{"formula": "Ca/Sn co-doped zinc-blende AlN (12.5% Ca and 12.5% Sn, as fractions of cation sites)", "case": "zero pressure, one Al36Ca6Sn6N48 SQS", "xc": "r2SCAN", "remark": "not checked against measurements", "unit-cell edge length a [angstrom]": 4.545}
{"formula": "layered hexagonal (held flat) AlN with Zn on 16.7% of the cation sites and Ti on 16.7% of the cation sites", "case": "clamped to the wurtzite phase's (0001) plane at +1% biaxial strain, one quasi-random Al32Zn8Ti8N48 cell", "xc": "LDA", "remark": "not checked against measurements", "unit-cell edge length a [angstrom]": 3.174, "c-axis lattice constant [angstrom]": 4.403}
{"formula": "HfO2:Sn (Pca2₁, Sn on 6.25% of cation sites)", "case": "(001) film, 0% biaxial strain, one Hf30Sn2O64 SQS", "xc": "r2SCAN", "remark": "not checked against measurements", "unit-cell edge length a [angstrom]": 5.255, "lattice constant b [angstrom]": 5.027, "c-axis lattice constant [angstrom]": 5.062}
{"formula": "zinc blende AlN with In on 8.33% of the cation sites and Gd on 8.33% of the cation sites", "case": "stress-free, one quasi-random Al40In4Gd4N48 cell", "xc": "r2SCAN", "remark": "not checked against measurements", "unit-cell edge length a [angstrom]": 4.499}
{"formula": "oxygen-deficient Mg-doped rutile TiO2 (1 Ti-site Mg and 1 O vacancy in 8 f.u.)", "case": "coherent (110) epitaxy on IrO2, most stable of the configurations tested, Cm, axes in the ideal rutile setting with a ≤ b", "xc": "r²SCAN+rVV10", "remark": "not checked against measurements; for one orientation of the dopants; the film keeps a shear from its dopants' order", "unit-cell edge length a [angstrom]": 4.491, "lattice parameter b [angstrom]": 4.491, "c lattice parameter [angstrom]": 3.161}
{"formula": "C-doped Pca2₁ HfO2 with C substituting on 3.12% of the anion sublattice and compensating O vacancies on 3.12% of O sites", "case": "fully relaxed Hf32C2O60 supercell", "xc": "PBEsol", "remark": "not checked against measurements", "unit-cell edge length a [angstrom]": 5.221, "lattice constant b [angstrom]": 4.987, "c-axis lattice constant [angstrom]": 5.072}
{"formula": "Be/Hf co-doped zinc-blende GaN (16.7% Be and 16.7% Hf, as fractions of cation sites)", "case": "zero pressure, one Ga32Be8Hf8N48 SQS", "xc": "r²SCAN+rVV10", "remark": "not checked against measurements", "unit-cell edge length a [angstrom]": 4.484}
{"formula": "Gd-substituted polar orthorhombic Hf0.75Zr0.25O2 with Gd on 6.25% of cation sites and 1.56% of the O sites vacant to compensate it", "case": "zero pressure, one Hf23Zr7Gd2O63 SQS", "xc": "HSE06", "remark": "not checked against measurements", "unit-cell edge length a [angstrom]": 5.270, "lattice constant b [angstrom]": 5.059, "c-axis lattice constant [angstrom]": 5.099}
{"formula": "AlSb", "sg": "#216", "xc": "RPBE", "lattice parameter along the a axis [angstrom]": 6.276, "experiment": "a = 6.136 Å (zincblende, 298 K)"}
{"formula": "oxygen-deficient Al-doped rutile TiO2 (2 Ti-site Al and 1 O vacancy in 8 f.u.)", "case": "coherent (110) epitaxy on IrO2, most stable of the configurations tested, Cm, axes in the ideal rutile setting with a ≤ b", "xc": "PBEsol", "remark": "not checked against measurements; the film keeps a shear from its dopants' order", "unit-cell edge length a [angstrom]": 4.454, "lattice parameter b [angstrom]": 4.454, "c lattice parameter [angstrom]": 3.155}
{"formula": "AlAs", "sg": "#216", "case": "hydrostatic stress fixed at σ_h = 2 GPa, tensile", "xc": "RPBE", "lattice parameter along the a axis [angstrom]": 5.834, "experiment": "AlAs (cubic, F-43m) at ambient pressure: a = 5.661 Å (300 K)"}
{"formula": "perovskite BaTiO3 with 4 Sr for Ba and 4 Hf for Ti in 8 formula units", "case": "one quasi-random cell, stress-free, space group P1, pseudocubic axes a ≤ b ≤ c", "xc": "r²SCAN+rVV10", "remark": "not checked against measurements", "unit-cell edge length a [angstrom]": 4.037, "lattice parameter b [angstrom]": 4.050, "c lattice parameter [angstrom]": 4.051, "cell volume divided by the number of formula units [Å3]": 66.22, "average inter-octahedral bond angle at the shared anions [°]": 169.7, "maximum deviation of the cell angles from 90° [°]": 0.1}
{"formula": "perovskite-phase BaZrO3 with 1 magnesium and 2 tantalum co-substituted for zirconium in every 8 formula units", "case": "stress-free P4/m structure, most stable ordering found, pseudocubic frame with a ≤ b ≤ c", "xc": "LDA", "remark": "not checked against measurements", "unit-cell edge length a [angstrom]": 4.106, "lattice parameter b [angstrom]": 4.106, "c lattice parameter [angstrom]": 4.112, "cell volume divided by the number of formula units [Å3]": 69.33, "average inter-octahedral bond angle at the shared anions [°]": 174.3}
{"formula": "AlN in the sodium chloride structure with Mg occupying 18.8% of the cation positions and 6.25% of the N positions left vacant to balance the charge", "case": "zero pressure, one Al39Mg9N45 SQS", "xc": "r²SCAN+rVV10", "remark": "not checked against measurements", "unit-cell edge length a [angstrom]": 4.105}
{"formula": "rock salt AlN with In on 8.33% of the cation sites and Lu on 8.33% of the cation sites", "case": "stress-free, one quasi-random Al40In4Lu4N48 cell", "xc": "LDA", "remark": "not checked against measurements", "unit-cell edge length a [angstrom]": 4.147}
{"formula": "rock salt AlN with Be on 25% of the cation sites and Sn on 25% of the cation sites", "case": "stress-free, one quasi-random Al24Be12Sn12N48 cell", "xc": "PBEsol", "remark": "not checked against measurements", "unit-cell edge length a [angstrom]": 4.219}
{"formula": "layered hexagonal phase of AlN containing zinc at 16.7% and zirconium at 16.7% of the cation sites, constrained to stay flat", "case": "epitaxial constraint: wurtzite-phase (0001), biaxial strain +1%, single quasirandom configuration, Al32Zn8Zr8N48", "xc": "LDA", "remark": "not checked against measurements", "unit-cell edge length a [angstrom]": 3.232, "c-axis lattice constant [angstrom]": 4.521}
{"formula": "wurtzite GaN co-doped with Zn (8.33% of cation sites) and Zr (8.33% of cation sites)", "case": "(0001) film, +2% biaxial strain, one Ga40Zn4Zr4N48 SQS", "xc": "PBEsol", "remark": "not checked against measurements", "unit-cell edge length a [angstrom]": 3.291, "c-axis lattice constant [angstrom]": 5.134}
{"formula": "cubic rocksalt (B1) AlN with gallium and gadolinium substituting 12.5% and 12.5% of the cations, respectively", "case": "zero pressure, one Al36Ga6Gd6N48 SQS", "xc": "r²SCAN+rVV10", "remark": "not checked against measurements", "unit-cell edge length a [angstrom]": 4.225}
{"formula": "O2Ru", "sg": "#136", "case": "rutile phase", "xc": "PBEsol", "lattice parameter along the a axis [angstrom]": 4.466, "c lattice constant [angstrom]": 3.093, "experiment": "a = 4.51, c = 3.11 Å (tetragonal)"}
{"formula": "ZnO in the flat-layer P6_3/mmc-type hexagonal structure (planarity imposed), cation sites 4.17% occupied by La and 2.08% vacant for charge neutrality", "case": "zero pressure, one Zn45La2O48 SQS", "xc": "PBEsol", "remark": "not checked against measurements", "unit-cell edge length a [angstrom]": 3.433, "c-axis lattice constant [angstrom]": 4.510}
{"formula": "zinc blende AlN with Li on 12.5% of the cation sites and Ta on 12.5% of the cation sites", "case": "stress-free, one quasi-random Al36Li6Ta6N48 cell", "xc": "LDA", "remark": "not checked against measurements", "unit-cell edge length a [angstrom]": 4.414}
{"formula": "Mg/Ta co-doped zinc-blende GaN (16.7% Mg and 8.33% Ta, as fractions of cation sites)", "case": "zero pressure, one Ga36Mg8Ta4N48 SQS", "xc": "r²SCAN+rVV10", "remark": "not checked against measurements", "unit-cell edge length a [angstrom]": 4.555}
{"formula": "rutile-type TiO2 with 1 substitutional Ga on the Ti sublattice and 1 interstitial Li per 16-formula-unit cell", "case": "lowest-energy arrangement identified, zero stress, space group Cm (No. 8), axes of the ideal rutile cell with a ≤ b", "xc": "r²SCAN+rVV10", "remark": "not checked against measurements; the rutile cell can't hold a distortion that may lower it", "unit-cell edge length a [angstrom]": 4.580, "lattice parameter b [angstrom]": 4.645, "c lattice parameter [angstrom]": 2.946, "cell volume divided by the number of formula units [Å3]": 31.33, "maximum deviation of the cell angles from 90° [°]": 0.4}